Task: estimate the RPA@PBEsol result for FeGaSn [F-43m] (remark: not the ground state; doubtful: it includes the strain energy of another functional's geometry).
Answer: formation energy per atom 0.1 eV per atom

Q: What does PET-OMAD-S (machine-learned potential) give for W2MoPt [P4/mmm]?
A: The formation energy per atom is 0.0 eV per atom.

Task: estimate the BEEF-vdW result for D019 titanium trialuminide.
Answer: formation energy per atom -0.3 eV per atom
Measurements on TiAl3 (γ, I4/mmm) find a formation enthalpy of -142.3 kJ/mol.

Task: estimate the DFT-LDA result for HfZrTiTeSe5 [P1].
Answer: formation energy per atom -1.2 eV per atom

Task: estimate the DFT (PBEsol) result for La6Al2NO [Fm-3m].
Answer: formation energy per atom -1.1 eV per atom

Task: estimate the DFT (PBEsol) result for ZnPInS4 [Imma].
Answer: formation energy per atom -0.4 eV per atom

Q: What does rVV10 give for Ga2TeSe [Pm]?
A: The formation energy per atom is -0.4 eV per atom.

Task: estimate the r2SCAN meta-GGA result for Sc4YN5 [I4/m].
Answer: formation energy per atom -2.1 eV per atom

Task: estimate the HSE06 hybrid DFT result for InB5P3Sb3 [P3m1].
Answer: formation energy per atom 0.1 eV per atom

Q: What does PET-OMat-S (machine-learned potential) give for CoAg3C6P6 [P-31m] (remark: doubtful: it relaxed to a cell whose proportions differ from the given one's by over 8%)?
A: The formation energy per atom is 1.1 eV per atom.

Q: What does GAM give for Ba2LaTaSe6 [R-3]?
A: The formation energy per atom is -1.2 eV per atom.

Task: estimate the r2SCAN meta-GGA result for Ti6Fe4ZnIn [I4/mmm].
Answer: formation energy per atom -0.2 eV per atom

Task: estimate the rMS-RPBEl result for SrAgCuSi2 [I-4m2].
Answer: formation energy per atom -0.3 eV per atom

Task: estimate the HSE06 hybrid DFT result for WSiC2 [Pmn21] (remark: doubtful: it includes the strain energy of another functional's geometry).
Answer: formation energy per atom 0.4 eV per atom

Task: estimate the SevenNet-0 (machine-learned potential) result for Ba2La2O2S3 [C2/m].
Answer: formation energy per atom -2.6 eV per atom

Task: estimate the r2SCAN meta-GGA result for MgZnIn [F-43m].
Answer: formation energy per atom -0.1 eV per atom